Simulation summary

With r²SCAN, we obtain for H interstitial in an amorphous Sn-Zn mixed oxide (Sn:Zn = 1:1 by moles of metal) (OH species in charge state -1, O–Sn bond length 2.12 Å, O–Zn bond length 2.21 Å, nonbonded H···O 1.88 Å to the next O) (remark: a learned potential made the glass; this method's wavenumbers just missed their lab check) a harmonic O-H stretch wavenumber of 3683 cm-1, a O-H bond length of 0.965 Å and a Bader charge of H of 0.58 e.

With r²SCAN, we obtain for amorphous SnO2 containing an H_i defect (in charge state -1, bonded as H–O(Sn)2 with O–Sn distances 2.13, 2.30 Å, next O 1.81 Å from H) (remark: a learned potential made the glass; this method's wavenumbers just missed their lab check) a harmonic O-H stretch wavenumber of 3348 cm-1, a O-H bond length of 0.984 Å and a Bader charge of H of 0.60 e.

With r²SCAN, we obtain for interstitial H in amorphous In-Ga-Mg oxide (In:Ga:Mg = 1:1:1) (charge +1, as a hydroxyl whose O is bonded to Mg at 2.00 Å, In at 2.19 Å, In at 2.64 Å, with the next O 1.61 Å from H) (remark: a learned potential made the glass; this method's wavenumbers just missed their lab check) a harmonic O-H stretch wavenumber of 2982 cm-1, a O-H bond length of 1.001 Å and a Bader charge of H of 0.61 e.

Calculations on H interstitial in an amorphous In-Sc mixed oxide (In:Sc = 5:1 by moles of metal) (charge -1 (hydroxyl), O–In bond lengths 2.15 and 2.25 Å, O–Sc 2.50 Å, H to next O 1.98 Å) with r²SCAN (remark: a learned potential made the glass; this method's wavenumbers just missed their lab check) yield a harmonic O-H stretch wavenumber of 3614 cm-1, a O-H bond length of 0.970 Å and a Bader charge of H of 0.56 e.

With r²SCAN, we obtain for H interstitial in an amorphous Ga-Sn mixed oxide (Ga:Sn = 1:1 by moles of metal) (OH species in charge state +1, O–Ga bond length 2.00 Å, O–Sn bond length 2.04 Å, nonbonded H···O 1.89 Å to the next O) (remark: a learned potential made the glass; this method's wavenumbers just missed their lab check) a harmonic O-H stretch wavenumber of 3535 cm-1, a O-H bond length of 0.977 Å and a Bader charge of H of 0.61 e.

Calculations on H interstitial in 3:1:2 (In:W:Zn) amorphous In-W-Zn oxide (q = -1, O–H group with O–In = 2.12, 2.37, 2.38 Å and H···O = 1.66 Å to the next O) with r²SCAN (remark: a learned potential made the glass; this method's wavenumbers just missed their lab check) yield a harmonic O-H stretch wavenumber of 2967 cm-1, a O-H bond length of 1.003 Å and a Bader charge of H of 0.62 e.

Calculations on interstitial H in amorphous In-Mg oxide (In:Mg = 5:1) (charge -1, as a hydroxyl whose O is bonded to In at 2.22 Å, In at 2.30 Å, In at 2.42 Å, with the next O 2.44 Å from H) with r²SCAN (remark: a learned potential made the glass; this method's wavenumbers just missed their lab check) yield a harmonic O-H stretch wavenumber of 3753 cm-1, a O-H bond length of 0.965 Å and a Bader charge of H of 0.55 e.

Calculations on H interstitial in an amorphous In-Hf mixed oxide (In:Hf = 5:1 by moles of metal) (q = +1, hydroxyl, d(O–In) = 2.21, 2.50 Å, d(O–Hf) = 2.26 Å, d(H···O) = 1.75 Å to the next O) with r²SCAN (remark: a learned potential made the glass; this method's wavenumbers just missed their lab check) yield a harmonic O-H stretch wavenumber of 3128 cm-1, a O-H bond length of 0.995 Å and a Bader charge of H of 0.62 e.

With r²SCAN, we obtain for H interstitial in an amorphous In-W mixed oxide (In:W = 5:1 by moles of metal) (in charge state -1, bonded as H–O(In)2 with O–In distances 2.15, 2.23 Å, next O 1.85 Å from H) (remark: a learned potential made the glass; this method's wavenumbers just missed their lab check) a harmonic O-H stretch wavenumber of 3498 cm-1, a O-H bond length of 0.976 Å and a Bader charge of H of 0.58 e.

Calculations on H interstitial in an amorphous In-Sb mixed oxide (In:Sb = 5:1 by moles of metal) (OH species in charge state +1, O–Sb bond length 2.05 Å, O–In bond length 2.44 Å, nonbonded H···O 1.77 Å to the next O) with r²SCAN (remark: a learned potential made the glass; this method's wavenumbers just missed their lab check) yield a harmonic O-H stretch wavenumber of 3297 cm-1, a O-H bond length of 0.987 Å and a Bader charge of H of 0.61 e.